the reaction CH3CCH* → CH3CC* + H* on Sc/Si-terminated ScSi(010) (axes c < a < b)
functional: rev-vdW-DF2
remark: this method missed its lab check
reaction barrier measured from the adsorbed reactant: 0.83 eV
transition-state energy referenced to the vapor-phase reactant: -1.00 eV

amorphous In-Ga-O with In:Ga = 1:2, O atom (bonded to 2 Ga; to 1 In and 2 Ga without the defect; 3.16 Å from the defect) at an O vacancy holding two H (charge 0; as two H on metals; the missing O was bonded to 1 In and 2 Ga; nearest metals Ga at 1.9 Å, In at 2.4 Å, In at 3.1 Å, Ga at 3.3 Å and Ga at 3.4 Å)
functional: r²SCAN
remark: not checked against measurements; a learned potential made the glass; includes a lasting rearrangement of the glass; with the core hole its sign may differ
initial-state O 1s core-level shift (CLS) from the mean O binding energy in the defect-free film: -0.52 eV
initial-state contribution to the O 1s binding energy shift, referenced to the same atom with no defect present: -0.33 eV

one Ni atom on free-standing monolayer 1H-MoS2 with one S vacancy in the upper face
functional: HSE06+rVV10 on r2SCAN+rVV10 geometries
remark: the same calculation in r2SCAN+rVV10 missed its lab check
adsorption energy at the most stable site, relative to the isolated atom (positive = bound): 3.56 eV
relative energy of the permeation transition state (reference: isolated atom): 0.65 eV
energy of the lowest-energy site referenced to the adatom on the pristine sheet: -1.26 eV
energy at the top of the pass-through path measured from the adatom state on the pristine monolayer: 2.96 eV

H-covered Ge(001)-2×1, with its top layer of Si, band of the twist of SiH2 bonded to two Ge (2 modes per cell) at the reacting site before the step H* + H* → H2(g) (with both atoms from the first of two neighbouring top atoms that aren't dimerised (SiH-H and SiH-H); each site atom also has an outer H), supercell cross-section 2.6 nm²
functional: rev-vdW-DF2
remark: not checked against measurements
absolute IR intensity A per cell (E-field perpendicular to the surface): 0.0 km/mol

mono-Br-terminated Si(100)-(2×1) (one Br bonded to each dimer atom), etch step (*Si)2(*SiBr)SiBr + HBr(g) → (*Si)(*SiBr)SiBr2 + *SiH (HBr breaking the Si-Si back bond), 1.18 nm^2 surface supercell
functional: HSE06-D3(BJ)//r2SCAN+rVV10
remark: r2SCAN+rVV10 missed its lab check on barriers; a higher saddle may lie on the way; other bonds change too; the product probably lies well above its usual form
activation energy of the reverse reaction: 1.01 eV

180° wall between polar domains on the (11-20) plane of wurtzite CuBr, armchair wall separating inversion domains
functional: r2SCAN+rVV10
remark: not checked against measurements; a lower form on the path isn't counted
γ_DW: -19 mJ/m²
DW migration barrier (whole wall, one step): 38.2 mJ/m²
E_c for barrierless motion of the whole domain wall (0 K): 21 MV/cm

hydroxylated wurtzite ZnO(0001), OH_br density = 5.6 nm⁻² (br = bridging), reaction O-GaMe2* + H2O → O-GaMe(OH)* + CH4 (co-reactant's ligand exchange; following O-H* + GaMe3 → O-GaMe2* + CH4; the grafted Ga is bonded to one O and one OH of the surface), periodic surface cell, 1.08 nm²
functional: RPBE//r2SCAN+rVV10
remark: r2SCAN+rVV10 missed its lab check on barriers; the barrier may be largely the molecule's release from another site; the polar slab has an unscreened field
activation barrier relative to the adsorbed state: 1.19 eV
energy of the transition state above the separated reactants: 0.52 eV
reverse activation energy from the adsorbed products: 1.49 eV
maximum uphill energy along the full pathway through desorption, from any state to any later one: 1.19 eV

reaction OsBr2(g) + e⁻ → OsBr⁺(g) + Br⁻(g) + e⁻
functional: B2GP-PLYP-D3(BJ)//ωB97X-D3(BJ)
remark: not checked against measurements
reaction threshold energy from thermochemistry at 0 K: 8.74 eV

Cu2O(100) surface bearing 5.6 bridging OH groups per nm², representing the native oxide of copper, reaction O-H* + Ru(cymene)(chd) → O-Ru(chd)(cymene·H)* (Ru(cymene)(chd) = (1,3-cyclohexadiene)(p-cymene)ruthenium), simulation cell cross-section 1.43 nm²
functional: r2SCAN+rVV10
H–C separation at the saddle point for the bond that forms: 1.29 Å
Ru–O separation at the saddle point for the bond that forms: 2.23 Å
O–H separation at the saddle point for the bond that breaks: 1.35 Å
lower bound on the imaginary frequency of the transition state: 988 cm^-1

Ir in Fm-3m, No. 225, freestanding 1.36-nm-thick (110)-oriented thin film, 10 ML, T = 300 K, I ∥ [1-10]
functional: PBEsol on rescaled r2SCAN geometries
remark: not checked against measurements
conductance per unit width in the ballistic limit (Fermi energy shifted by -0.2 eV): 26.1 G₀/nm
conductance per unit width in the ballistic limit (Fermi energy shifted by -0.1 eV): 27.0 G₀/nm
conductance per unit width in the ballistic limit (Fermi energy shifted by +0.1 eV): 27.0 G₀/nm
conductance per unit width in the ballistic limit (Fermi energy shifted by +0.2 eV): 28.2 G₀/nm

the gas-phase dissociative electron attachment e⁻ + P(OH) → P⁻ + OH
functional: r2SCAN-D4//ωB97X-D3(BJ)
remark: not checked against measurements
reaction threshold energy from thermochemistry at 0 K: 3.00 eV

C on Si's site with added H near the interface of HfO2/SiO2 on Si0.75Ge0.25(001) strained to Si, 3.1 Å into the Si0.75Ge0.25 from interface 1, the upper (001) face of Si0.75Ge0.25 against SiO2
functional: TASK
remark: one site in one model; shallow levels aren't counted
preferred charge state in the p-type limit (Fermi level at the Si0.75Ge0.25 VBM): 0.00 e
most stable defect charge when the Fermi energy is at the bottom of the Si0.75Ge0.25 conduction band: -1 e

gas-phase reaction Zr(OMe)4 + HF → ZrF(OMe)3 + MeOH
functional: transition-state theory on ωB97M(2)//PBE0-D3(BJ)
remark: not checked against measurements; the reactants first form a complex; the barrier from the reactants' complex may be much higher
common logarithm of the pseudo-unimolecular rate constant in s⁻¹ at 300 °C with the co-reactant at 100 Pa: 6.8
common logarithm of the pseudo-unimolecular rate constant in s⁻¹ at 400 °C with the co-reactant at 100 Pa: 6.3

ordered Hf0.5Zr0.5O2 in Pc, No. 7, N_{O}, ordered phase of the alloy, minimum-energy defect configuration at each q
functional: r²SCAN
remark: not checked against measurements
lowest principal elastic dipole moment at charge +1 and E_F = E_v (positive sign: defect expands the lattice): 1.1 eV
middle principal elastic dipole moment at charge +1, Fermi level at VBM (sign convention: positive expands the crystal): 8.0 eV
P_1 in the +1 charge state for E_F = E_v (elastic dipole principal values ordered P_1 ≥ P_2 ≥ P_3, positive for dilatation of the crystal): 11.0 eV

gaseous Ru(allyl)2, name: bis(allyl)ruthenium
functional: PBE0-D3(BJ)//ωB97X-D3(BJ)
remark: a ground state's spin is unsure
relative electronic energy of the triplet (singlet = 0): 0.04 eV

a-SiO2 with an OH site density of 4.1 sites/nm², trichloro(propyl)silane adsorbed, simulation cell cross-section 1.45 nm²
functional: optB88-vdW//r2SCAN+rVV10
remark: not checked against measurements; one patch of a glass that a learned potential made; the slab has a lower form
adsorption energy for molecular (undissociated) adsorption, negative if favorable: -1.09 eV